Calculated properties

Formula	Space group	Case	Theory	Remark	Result
MoReS₂Te₂	No. 44	+1.6% (001) biaxial strain	DFT-r2SCAN	-	largest Te–ligand distance in the first coordination shell 2.914 Å; perpendicular strain ε⊥ along the (001) normal -1.986 %
SnTeS₄	No. 2	-	r2SCAN+D3(BJ)	-	largest Te–ligand distance in the first coordination shell 2.885 Å
SeTe	C2/m	+2% biaxial strain in the (001) plane	r2SCAN+D3(BJ)	-	largest Te–ligand distance in the first coordination shell 3.041 Å; perpendicular strain ε⊥ along the (001) normal -3.113 %
La₂BiTe	No. 67	-0.75% (001) biaxial strain	DFT-r2SCAN	-	largest Te–ligand distance in the first coordination shell 3.296 Å; perpendicular strain ε⊥ along the (001) normal 0.593 %
Be4Mg2SeTe5	Cm	at 1 GPa	DFT-r2SCAN	-	largest Te–ligand distance in the first coordination shell 2.757 Å; relative volume variation -1.806 %
Cu2SnTe3	Cc	-2% uniaxial strain along [001]	DFT-r2SCAN	-	largest Te–ligand distance in the first coordination shell 2.863 Å; average lateral strain 0.611 %
CTe₂	No. 60	+1.2% (001) biaxial strain	HSE06+D3	-	largest Te–ligand distance in the first coordination shell 1.895 Å
ZnTe	Pnma	at 2 GPa	DFT-r2SCAN	-	largest Te–ligand distance in the first coordination shell 2.591 Å; relative volume variation -10.50 %
α-As₂Te₃	-	-0.8% (100) biaxial strain	HSE06+D3	-	largest Te–ligand distance in the first coordination shell 3.274 Å; perpendicular strain ε⊥ along the (100) normal 0.453 %
1T'-MoTe₂	-	under an applied pressure of 1 GPa	r2SCAN+D3(BJ)	-	largest Te–ligand distance in the first coordination shell 2.814 Å; relative volume variation -3.021 %
ordered Mg₀.₅Cd₀.₂₅Zn₀.₂₅Te	No. 8	uniaxial strain ε = -1% along [001]	DFT-HSE06	-	largest Te–ligand distance in the first coordination shell 2.838 Å
Sn₂Pb₂GeSTe₄	No. 44	+1% (001) biaxial strain	DFT-r2SCAN	-	largest Te–ligand distance in the first coordination shell 3.478 Å; perpendicular strain ε⊥ along the (001) normal -0.068 %
ordered Hf₀.₅Zr₀.₅S₀.₅Te₀.₅Se	No. 6	-1.5% (100) biaxial strain	r2SCAN+D3(BJ)	-	largest Te–ligand distance in the first coordination shell 2.892 Å; perpendicular strain ε⊥ along the (100) normal 0.764 %
Cu₂Te	No. 63	-	r2SCAN+D3(BJ)	-	largest Te–ligand distance in the first coordination shell 2.542 Å
ordered GeSe₀.₂₅Te₀.₇₅	No. 6	uniaxial strain ε = +0.8% along [100]	r2SCAN+rVV10	-	largest Te–ligand distance in the first coordination shell 3.356 Å; average lateral strain 0.326 %
PbSn₂ZnTe₄	No. 25	under an applied pressure of 1.5 GPa	DFT-r2SCAN	doubtful: two programs disagree under PBEsol	largest Te–ligand distance in the first coordination shell 3.286 Å